Formula & Space group & System & Method & Remark & Result \\
\hline
Ge$_{9}$Si & No. 160 & -0.5% biaxial strain in the (0001) plane & GFN1-xTB (tight binding) & - & average volume per atom 24 Å3/atom \\
InTe & - & two-dimensional (2D) nanosheet, on the lattice of InSe & DFT-PBE & - & lowest optical phonon frequency at Γ (imaginary shown as negative) 31.11 cm^-1 \\
SbNiO$_{3}$ & No. 146 & - & DFT-PBE & - & computed minimum direct band gap 0.909 eV \\
alpha-Zr & P63/mmc & - & DFT (r2SCAN) & - & lowest optical phonon frequency at Γ (imaginary shown as negative) 88.43 cm^-1 \\
In$_{2}$AuCl$_{3}$ & No. 164 & - & DFT (r2SCAN) & - & computed minimum direct band gap 1.578 eV \\
ScGaAl$_{2}$N$_{4}$ & No. 111 & - & DFT-PBEsol & - & average volume per atom 12 Å3/atom \\
Pb6SeS5 & C2/m & -1.5% biaxial strain in the (010) plane & DFT-PBE & doubtful & electron effective mass m* 0.15 mₑ \\
ZnMg$_{3}$O$_{4}$ & No. 99 & - & PBE0@PBE & - & computed minimum direct band gap 3.611 eV \\
PbSi4C5 & R3m & -2.4% biaxial strain in the (0001) plane & DFT-PBE & doubtful: the gap is so narrow that the bands may be inverted & electron effective mass m* 0.38 mₑ \\
Ba$_{2}$AuSbS$_{4}$ & No. 47 & - & PBE+D3(BJ) & - & electronic density of states near the Fermi level (within about 0.2 eV) 0.275 states/eV per atom \\
In$_{2}$PAs & No. 115 & - & PET-OMAD-S (machine-learned potential) & - & average volume per atom 27 Å3/atom \\
CaY & No. 221 & -1% uniaxial strain along [110] & PET-MAD-S 1.6 (machine-learned potential) & - & average volume per atom 36 Å3/atom \\